At the GAM level, the (110) surface of Nb2VMo (Fm-3m) (8.9 Å film) shows a density of states within about 0.2 eV of the Fermi level of 1.194 states/eV per atom.
At the LDA level, the (100) surface plane of calcium cobalt phosphide CaCo₂P₂ (P4/nmm, No. 129) (slab thickness = 11.5 Å) shows a density of states within about 0.2 eV of the Fermi level of 0.632 states/eV per atom.
At the HISS level, a (100) film of Sr-La-Pt compound SrLa₄Pt₄ (thickness ≈ 10 Å, indices referred to the ordered cell) shows a density of states within about 0.2 eV of the Fermi level of 0.510 states/eV per atom.
According to HSE06, the (110) surface of Cu2AlTeSe2 (Cmc21) (11.9 Å film) has a density of states within about 0.2 eV of the Fermi level of 0.420 states/eV per atom.